Calculated properties

CO on an amorphous SiO₂ surface with an Si-CH₃ density of 4.1 nm⁻², molecular adsorption, coverage 0.69 nm⁻² by RPBE-D3//r2SCAN+rVV10 (remark: not checked against measurements; one small patch, and a learned potential made the glass) → adsorption energy E_ads (negative = exothermic) -0.23 eV
Me2NNH2 adsorbed on hydroxylated α-Al2O3(0001), with 15.3 bridging OH per nm², molecular adsorption, coverage 0.73 nm⁻² by r2SCAN+rVV10 (remark: not checked against measurements) → adsorption energy E_ads (negative = exothermic) -0.86 eV
SiH3(NMe2) adsorbed on amorphous HfO2 with 6.7 OH per nm², molecular adsorption, coverage 0.84 nm⁻² by RPBE-D3//r2SCAN+rVV10 (remark: not checked against measurements; one small patch, and a learned potential made the glass) → adsorption energy E_ads (negative = exothermic) -0.91 eV
HBr adsorption on Si(100)-2×1 with a single F on each atom of every dimer, molecular adsorption, coverage 0.85 nm⁻² by HSE06-D3//r2SCAN+rVV10 (remark: not checked against measurements) → adsorption energy E_ads (negative = exothermic) -0.21 eV